DFT results

A (11-20) slab of CaZn2AsSb (P3m1) (8.5 Å thick layer) was studied in DFT (PBEsol), where its calculated lowest direct bandgap equals 0.739 eV.
Within PBE+D3, In3Al2GaZn3O12 (Cm) (remark: doubtful: it includes the strain energy of another functional's geometry) is found to have an energy of mixing ΔE_mix (reference states: InGaZnO4 and InAlZnO4, both in space group R3m) of -2.631 meV per atom.
Within AM05, a (010) slab of Pd2Pt4Ge3 (Amm2) (11.6 Å thick layer) is found to have a N(E) within ~0.2 eV of E_F of 0.307 states/eV per atom.
Zn substituting for Al in wurtzite AlN (P63mc) (1 in 24) was studied in DFT (PBEsol), where its substitutional energy equals 4.6 eV.
Cd2SSe (R3m) was studied in DFT (PBEsol), where its volume per atom equals 26 A^3/atom.
A (100) slab of Zr2Si (dizirconium silicide) (I4/mcm) (6.6 Å thick layer) was studied in DFT (PBE), where its electron work function equals 2.8 eV.
The (100) surface of CoPt2Ni3 (C2/m) (12.8 Å film) was studied in DFT (PBE), where its mean nearest-neighbour distance equals 2.538 angstrom, its distance between the top and bottom atomic planes of the slab equals 10.58 angstrom and its minimum nearest-neighbour distance equals 2.508 angstrom.
A neutral zinc antisite on the indium site (Zn_In) in ZnIn2S4 (ZIS) (I4_1/amd) (28-atom supercell, referenced to the pure elements) was studied in DFT (PBEsol), where its E_form equals 1.3 eV.